Formula	Case	Method	Isotropic ¹⁷O hyperfine coupling a [MHz]	Axial ¹⁷O hyperfine coupling b (A∥ = a + 2b) [MHz]	Quadrupole coupling eQVzz/h of ¹⁷O [MHz]	Net spin on the atom (in its Voronoi cell) [electrons]
baddeleyite-type hafnium oxide	interstitial Fe, charge +3, spin 3/2, about Ci symmetry, nucleus: O with 1 Fe at 1.81 Å and 3 Hf at 2.19 to 2.29 Å, 1.81 Å from the atom with the most spin, mean of 2 alike	DD-PBE0 on HSE06 geometries	-2.69	3.43	-3.41	0.070